Calculations on monoclinic K2BiScSe4 (P2/m, no. 10) with r2SCAN+rVV10 yield a mean electron mass of 0.96 electron masses.
With r2SCAN meta-GGA, we obtain for Ti6IrIn (Pm-3) a mean Bader basin volume (Ti) of 13.0 Å³, a mean Bader basin volume (Ir) of 29.4 Å³ and a mean Bader basin volume (In) of 26.2 Å³.
With r2SCAN with spin–orbit coupling, we obtain for cubic NaLi3TiS4 (P-43m, no. 215) a valence spin splitting of 0.00 meV and a conduction spin splitting of 0.00 meV.
Calculations on tetragonal MgRuGa5 (P4/mmm, no. 123) with r2SCAN meta-GGA yield a plasma frequency of 4.64 eV, a rms Fermi velocity of 6.83 ×10⁵ m/s, a resistivity times mean free path of 16.6 ×10⁻¹⁶ Ω m², a lowest plasma frequency of 4.60 eV, a highest plasma frequency of 4.66 eV and a resistivity times mean free path along best axis of 16.4 ×10⁻¹⁶ Ω m².
With r2SCAN meta-GGA, we obtain for monoclinic MnPt2Cu6 (C2/m, no. 12) an elastic constant (C44) of 91.2 GPa, an elastic constant (C55) of 80.3 GPa, an elastic constant (C66) of 98.1 GPa, an elastic constant (C15) of 3.7 GPa, an elastic constant (C25) of 0.2 GPa and an elastic constant (C35) of -1.2 GPa.
Calculations on cubic CuSc5Te8 (F-43m, no. 216) with HSE06 hybrid DFT yield a theoretical band gap of 1.20 eV.
Calculations on tetragonal MgIn9Ga2 (P4/mmm, no. 123) with r2SCAN meta-GGA yield an energy of formation of 0.02 eV per atom.
With r2SCAN meta-GGA, we obtain for orthorhombic Sc2Pd3Cu3 (Pmmm, no. 47) a field gradient Vzz (Sc) of 0.79 ×10²¹ V/m², a field gradient's asymmetry (Sc) of 0.35, a quadrupole coupling size (Sc) of 4.21 MHz and a highest NQR line (Sc) of 0.890 MHz.